Computed values

HSE06 with spin–orbit coupling predicts that the GaAs$_{1-x}$Sb$_x$ (x = 0.375)–In$_x$Al$_{1-x}$As (x = 0.5625) heterointerface, strained to InP (001) has an electron barrier from the first layer into the second of 0.056 eV, a hole barrier from the first layer into the second of 0.601 eV, a calculated first layer's gap of 0.637 eV and a calculated second layer's gap of 1.293 eV.
HSE06 with spin–orbit coupling gives the In$_x$Al$_{1-x}$As (x = 0.25)–Ge heterointerface, strained to In$_{0.25}$Al$_{0.75}$As (110) a hole barrier from the first layer into the second of -1.120 eV, a calculated first layer's gap of 1.938 eV and a calculated second layer's gap of 0.291 eV.
dielectric-dependent PBE0 gives a-Si$_{0.7}$Nb$_{0.3}$O$_{2.15}$ deposited on MoS$_2$ monolayer (remark: a learned potential made the glass; this method failed its lab check) a calculated insulator gap of 7.557 eV.
r²SCAN+rVV10 predicts that monoclinic Ta$_2$Se$_3$(10$\bar{1}$) on hexagonal AlN(11$\bar{2}$0) has a shortest distance across of 2.73 Å and an interface dipole of -0.09 eV.
HSE06 with spin–orbit coupling gives In0.0625Ga0.9375As0.625P0.375/In0.5Al0.3125Ga0.1875P on GaAs(001) an electron barrier from the first layer into the second of 0.117 eV, a hole barrier from the first layer into the second of 0.536 eV, a calculated first layer's gap of 1.545 eV and a calculated second layer's gap of 2.198 eV.
r²SCAN+rVV10 with HSE06 band edges gives Zr(0001) deposited on YOF(0001) an electron barrier of 1.85 eV.
r²SCAN+rVV10 predicts that R-3m PdCoO2(01-15) on P4/nmm ZrSiSe(001) has a work of separation of 1.47 J/m², a shortest distance across of 2.33 Å and a contact potential of -0.61 eV.
r²SCAN+rVV10 predicts that the tetragonal AgAlS$_2$(110)/tetragonal MgGeP$_2$(110) interface (remark: not checked against measurements) has a valence offset (film less substrate) of -0.63 eV and a conduction offset (film less substrate) of 0.21 eV.
r²SCAN+rVV10 gives Hf(0001) on N-ended MoN(11−20) (δ-MoN structure) a spacing of 0.84 Å.
r²SCAN+rVV10 predicts that a RuAl(110) contact to WSi$_2$N$_4$ monolayer has a unrelaxed work of separation of 0.415 J/m², a spacing of 3.331 Å, a work function of the contact of 4.878 eV and a change of vacuum level on adding the sheet of -0.776 eV.
DFT-r2SCAN gives amorphous Mg0.8Ba0.2O1 on monolayer WS2 (remark: a learned potential made the glass; this method failed its lab check) an insulator density of 3.654 g/cm³ and an insulator's optical permittivity of 3.071.
r²SCAN+rVV10 gives Os(0001) deposited on CaSnO$_3$(001) (remark: this method failed a lab check: a work of adhesion's change between two substrates) a work of separation of 2.10 J/m², a work of adhesion (at most twice the metal's surface energy) of 2.10 J/m² and a contact angle of 115 degrees.
r²SCAN with HSE06 band edges gives Au3Zr on amorphous Al2O3 (remark: a learned potential made the glass; doubtful) a hole barrier of 4.035 eV.
DFT-r2SCAN predicts that interstitial F at the GeO$_2$/Ge(001) interface (sheet concentration of 0.78×10¹⁴ atoms/cm²) (remark: a nearly equal site gives another shift; includes band bending; an idealized interface; this method failed its lab check) has a potential step from the dopant (rise of GeO2's bands against Ge's) of 0.37 eV.
r²SCAN+rVV10 with HSE06 band edges gives Pnma CaMnO3(010) on P4/nmm SrTiN2(001) a valence offset (film less substrate) of -1.28 eV and a conduction offset (film less substrate) of -1.29 eV.
r²SCAN with HSE06 band edges gives a film of MgRh on Ge(110) (remark: this method failed its lab check) an electron barrier of 0.63 eV and a hole barrier of 0.02 eV.